The In_Hf–Si_Hf complex in baddeleyite-type HfO₂ (charge 0, spin 1/2, about C1 symmetry, nucleus: Hf with 7 O at 2.02 to 2.33 Å, 3.54 Å from the atom with the most spin) was studied in DD-PBE0 on HSE06 geometries (remark: a lower, rearranged state exists; the isotropic part lacks core polarization), where its isotropic ¹⁷⁷Hf hyperfine coupling a equals -9.26 MHz and its axial ¹⁷⁷Hf hyperfine coupling b (A∥ = a + 2b) equals 0.70 MHz.